We ran DD-r²SCAN on a nitrogen-on-oxygen substitution complexed with an oxygen vacancy defect in β-Ga2O3 (first O site 4-coordinate by Ga, mean 2.01 Å, second O site 3-coordinate by Ga, mean 1.87 Å, spin-only moments 1 μB (charge +2) and 0 μB (charge +1), charge +1 in a higher-lying local minimum) (remark: the host also self-traps holes; such values missed their lab check) and found that its emission FWHM at 0 K for hole capture in charge state +1 is 0.56 eV.
When a tungsten-on-hafnium substitution complexed with an oxygen vacancy defect in baddeleyite-type HfO2 (O site in a shell of 3 Hf, mean radius 2.08 Å, charge states 0 and -1 with net moments of 2 μB and 3 μB respectively, the 0 state being metastable) is calculated with DD-r²SCAN (remark: such values missed their lab check), the luminescence band width at 0 K for capture of an electron by the defect with charge 0 is 0.53 eV.
When the sulfur–vacancy pair in diamond (C) (spin magnetic moments of 1 and 0 μB in charge states -1 and -2, respectively) is calculated with r2SCAN (remark: such values missed their lab check), the emission FWHM at 0 K for hole capture in charge state -2 is 0.29 eV.
When a sodium-on-aluminum substitution in α-Al2O3 (net magnetization 2 μB (q = +2), 3 μB (q = +1), metastable geometry for q = +1) is calculated with DD-r²SCAN (remark: the spin is unsure; a lower electronic state was found; such values missed their lab check), the luminescence band width at 0 K for capture of an electron by the defect with charge +2 is 1.59 eV.